[r2SCAN+rVV10] α-Hg: formation energy = 0.00 eV/atom
[DFT-r2SCAN] IrMn₂Pt (P4/mmm): largest site-resolved magnetic moment = 3.77 Bohr magnetons, energy of the lowest non-ferromagnetic order relative to the ferromagnetic state = -153.9 meV per magnetic atom
[r2SCAN+U] O₃TiZr (Pca2₁): net magnetic moment μ = 0.00 μB per atom
[r2SCAN+U] AlO₅RuV (P2₁/c): formation energy = -2.32 eV/atom
[DFT-r2SCAN] BaLaNbO₅ (P1): formation energy = -3.34 eV/atom
[r2SCAN+rVV10] Cs2BaTiSe5 (Pnma), (011) surface: VBM depth below vacuum = 3.92 eV
[r2SCAN+rVV10] BeP₂ (I4̄2d): V/N = 17.2 Å³ per atom
[r2SCAN+U] O₅Ti₂Zr (P2₁/c): V/N = 11.2 Å³ per atom
[r2SCAN+rVV10] HgBeO2 (P21): crystallographic density Dx = 8.52 g/cm3, energy above the convex hull of competing phases = 76 meV per atom, cohesive energy per atom = 4.24 eV/atom
[DFT-r2SCAN] Zn3RuO4 (I4/mmm), (213) surface: E_vac − EF = 4.56 eV
[DFT-HSE06] O₄SiV₂ (Fd3̄m): calculated energy gap = 3.08 eV
[DFT-r2SCAN] Cr₃CuS₄Te (Pna2₁): crystallographic density Dx = 4.79 g/cm3, energy above the convex hull of competing phases = 84 meV per atom, cohesive energy per atom = 3.91 eV/atom